First-principles data

non-crystalline SiO2 with free OH at an areal density of 1.4 nm⁻², etch step (*O)3Si(OH) + HF(g) + HF(g) → (*O)3SiF + HF(g) + H2O(g) (HF replacing OH, with a second HF as the proton's relay), reaction site: Si, initial bonds to O: 1.62, 1.64, 1.64 and 1.66 Å, bond broken: 1.62 Å, cell area: 1.45 nm² by RPBE//r²SCAN+rVV10 (remark: not checked against measurements; one patch of a glass that a learned potential made; one site of one small amorphous model; the surface is metastable, as it has a lower form) -> E_coads (both molecules before reaction, negative when bound) -0.44 eV
tetragonal (P42/nmc) Hf0.5Zr0.5O2:Tm with Tm at a cation-site fraction of 12.5% and compensating V_O at an O-site fraction of 3.12%, cell and ions relaxed to zero stress, single Hf14Zr14Tm4O62 SQS cell by r2SCAN meta-GGA (remark: the same calculation in r2SCAN+rVV10 missed its lab check; the tetragonal cell is distorted, and is tetragonal only on average) -> average clamped static dielectric constant 40.8, lowest eigenvalue of the clamped static dielectric tensor 24.6, middle principal static relative permittivity at fixed strain 38.9, largest principal static dielectric constant at fixed strain 58.8
monoclinic HfO2 (#14), carbon-magnesium pair (C_O–Mg_Hf), charge 0, spin 1, on the O site with 3 Hf at a mean 2.08 Å, about C1 symmetry, nucleus: Mg with 6 O at 1.99 to 2.31 Å and 1 C at 2.36 Å, part of the defect, 2.36 Å from the atom with the most spin by PBEsol on HSE06 geometries (remark: the ground state is unsure) -> spin density integrated over the atom's Voronoi cell 0.027 electrons
bare Ru(0001) surface, band of the rock of CH3 bonded to N (mixed with the antisymmetric N-C stretch of CH3 bonded to N; the 3rd highest in wavenumber of 4 such; one mode per cell) at the reacting site after the step Ta(NMe2)5 → Ta(NMe2)4* + NMe2*, 1.0 nm² supercell by r²SCAN+rVV10 (remark: such values missed their lab check in r2SCAN+rVV10; the product may have lower forms) -> harmonic vibrational frequency 1037 cm-1, harmonic vibrational frequency upon H-to-D isotopic substitution 810 cm-1
reduced-density amorphous InGaZnO4 (ρ = 5.24 g cm⁻³), H atom (neighbours In at 1.75 Å (which has 4 O); nearest O at 2.51 and 2.61 Å) at an O vacancy holding one H (charge -1; as H on metal; the missing O was bonded to 1 In, 1 Ga and 1 Zn; nearest metals Ga at 1.5 Å, Zn at 1.7 Å, In at 2.3 Å, Zn at 3.0 Å and Zn at 3.3 Å) by LAK on r²SCAN geometries (remark: such values missed their lab check, which had only other elements; a learned potential made the glass; it may ionize in a larger cell; metals trap two of the electrons, and in HSE06 such forms are almost never as stable as charge +1) -> C_Q(²H) 0.059 MHz, EFG asymmetry parameter η 0.12
one vanadium atom on an unsupported 1T-phase PtS2 monolayer with one sulfur vacancy on the upper side by HSE06+rVV10 on r²SCAN+rVV10 geometries (remark: not checked against measurements; a trap on the path costs more to leave; from below, a trap on the path costs more to leave) -> Ea for penetration of the sheet from above, from the landing site 1.70 eV, ΔE‡ for upward passage through the sheet, relative to the landing site on the lower face 1.67 eV
unmodified ZrO2(-111) in the monoclinic phase, ordered monolayer of the thiol C6H5F9S (R-SH → RS* + H*, R = 1H,1H,2H,2H-perfluorohexyl, H* on a surface anion), 3.38 × 10¹⁴ molecules/cm², 3 per cell by rev-vdW-DF2 (remark: this kind of calculation missed its lab check; such changes were mostly too negative; protons moved, so the layer isn't quite the equation's product) -> work function change upon coating (vacuum level shift, no band bending) 0.14 eV
pristine α-Al2O3(1-102), ordered monolayer of the alcohol C8H18O (R-OH → RO* + H*, R = octyl, H* on a surface anion), 4.11 × 10¹⁴ molecules/cm², 1 per cell by rev-vdW-DF2 (remark: this kind of calculation missed its lab check; such changes were mostly too negative) -> work function change upon coating (vacuum level shift, no band bending) -0.51 eV